* bismuth thiobromide (Pnma), in the unit cell of BiSI: LDA electron effective mass m* 0.38 m0
* HfWS2Te2 (P3m1): HSE06 average DOS within approximately ±0.2 eV of the Fermi level 0.174 states/eV per atom
* Hg2MgTe5Zn2 (R3m), ordered R3m structure with 36% unlike-atom pairs: PET-OMat-S (machine-learned potential) isotropic shear modulus μ (Hill approximation) 15.05 GPa, modulus of elasticity (Hill average) 39.67 GPa, elastic modulus C11 59.53 GPa, elastic modulus C12 26.07 GPa, elastic modulus C13 22.45 GPa, elastic modulus C33 66.05 GPa
* thortveitite-type scandium digermanate: r²SCAN50 calculated direct gap E_g,dir 9.855 eV, median of the optical transition energies 14.62 eV
* Pd3Pt3Al8 (P2/m): MS-PBEl average DOS within approximately ±0.4 eV of the Fermi level 0.268 states/eV per atom
* CdSiCl6 (R-3): MS2 volume per atom 22 Å³ per atom
* Cu8Pd (I4/mmm), uniaxial [001] strain of +2.4%, laterally clamped: LDA calculated bandgap energy 0.0 eV
* AgNaS4SnZn (I-4), +3% (100) biaxial strain, out-of-plane dimension fixed: r2SCAN strain energy per atom 13.44 meV per atom, mean biaxial stress (tension positive) 2.891 GPa
* C6Nb2Si3W (P3m1): PET-OMAD-S (machine-learned potential) elastic modulus C44 23.05 GPa, Poisson's ratio (Hill) 0.372
* AlGaSb2 (Pmm2): PBEsol electron effective mass m* 0.05 m0
* Cd2Al2S4Se (P-3m1): r²SCAN+D3(BJ) volume per atom 22 Å³ per atom
* C10H6F6N2O2 (P-1), pressurized to 2 GPa: rVV10 electron effective mass m* 1.83 m0
* Au6LuY (Pmm2): r2SCAN volume per atom 19 Å³ per atom
* Mo3Al2 (P4/mbm): PET-MAD-S 1.6 (machine-learned potential) volume per atom 15 Å³ per atom
* MgO6WZn2 (P21/c): SevenNet-l3i5 (machine-learned potential) θ_D from elastic constants 469.5 K
* Ge3SSe4Sn2 (R3m): HSE06 calculated bandgap energy 0.5 eV